1. AgCuLu4La2 (I4mm): DFT-PBEsol DOS within ~0.4 eV of EF 1.285 states/eV per atom, G_Hill 22.76 GPa, Young's modulus E in the Hill approximation 59.29 GPa, maximum zone-centre phonon frequency ω_max of the modelled cell 123.4 cm^-1, alloy formation enthalpy from the P4mm parent compounds LaLu2Cu and LaLu2Ag 10.99 meV/atom, νH 0.303
2. GaSc3N (Pm-3m): WC DOS within ~0.4 eV of EF 0.438 states/eV per atom
3. CoLaGe (P4/nmm): DFT-r2SCAN DOS within ~0.4 eV of EF 0.644 states/eV per atom, degree of spin polarisation around EF -17.12 %, maximum spin magnetic moment on a single atom 1.462 μB
4. Ni2FeMn3 (P4/mmm): DFT-PBEsol DOS within ~0.4 eV of EF 1.012 states/eV per atom, degree of spin polarisation around EF 13.11 %, maximum spin magnetic moment on a single atom 3.390 μB
5. Pd3Pt5In4 (P-1): DFT-PBEsol DOS within ~0.4 eV of EF 0.356 states/eV per atom, G_Hill 59.88 GPa, Young's modulus E in the Hill approximation 162.1 GPa, maximum zone-centre phonon frequency ω_max of the modelled cell 193.9 cm^-1, alloy formation enthalpy from the C2/m parent compounds Pd2In and Pt2In -17.63 meV/atom, νH 0.354
6. AlAuPdMg2 (C2/c): WC DOS within ~0.4 eV of EF 0.349 states/eV per atom
7. Ga3Y6Mg2Si (I4mm): DFT (LDA) DOS within ~0.4 eV of EF 0.653 states/eV per atom
8. Hg2ZnAu6Pt3 (Cmm2): DFT-PBEsol DOS within ~0.4 eV of EF 0.319 states/eV per atom, G_Hill 30.82 GPa, Young's modulus E in the Hill approximation 87.01 GPa, maximum zone-centre phonon frequency ω_max of the modelled cell 161.8 cm^-1, alloy formation enthalpy from the P4mm parent compounds PtAu2Zn and PtAu2Hg 12.98 meV/atom, νH 0.412